DFT results

| formula | space group | case | theory | remark | result |
|---|---|---|---|---|---|
| quartz (silica) | P3$_2$21 | O-site vacancy complexed with a Ge-for-Si substitution, charge +1, spin 1/2, about C1 symmetry, nucleus: Si with 4 O at 1.58 to 1.81 Å, part of the defect, 4.37 Å from the atom with the most spin | PBEsol on HSE06 geometries | this charge is never the stable one; the isotropic part lacks core polarization | isotropic ²⁹Si hyperfine coupling a -0.02 MHz; axial ²⁹Si hyperfine coupling b (A∥ = a + 2b) -0.26 MHz |
| anatase TiO2 | - | (101) film at -3% biaxial strain, space group C2/m, the ideal anatase cell's axes, single domain at 0 K and fixed strain | PBEsol | the same calculation in r2SCAN+rVV10 missed its lab check | permittivity between fields of ±1 MV/cm (normal to the film) 66.7; polarization induced by 1 MV/cm (normal to the film) 5.82 μC/cm²; energy density stored at 1 MV/cm (normal to the film) 2.87 J/cm³ |
| non-crystalline InGaZnO$_4$ | - | Zn atom (bonded to 4 O; to 5 O without the defect; 2.31 Å from the defect) at an O vacancy (charge 0; the missing O was bonded to 1 In, 1 Ga and 2 Zn; nearest metals Ga at 1.7 Å, Zn at 1.8 Å, Zn at 2.3 Å, In at 2.4 Å and Zn at 3.2 Å) | r2SCAN | not checked against measurements; a learned potential made the glass; with the core hole its sign may differ | initial-state Zn 1s binding-energy shift (relative to its element's mean in the defect-free film) 0.35 eV; initial-state Zn 1s binding-energy shift (relative to the same atom without the defect) 0.28 eV |
| 4H-silicon carbide | - | W interstitial, net spin 1 μB at charge +3 and 0 μB at charge +2 | DD-r2SCAN + one-dimensional multiphonon theory with HSE06 coupling | the repulsion is overstated; depends on where the coupling is taken; such values missed their lab check badly, and real capture can be far faster | direct multiphonon capture cross-section at 300 K (hole capture at charge +2) 8e-21 cm² |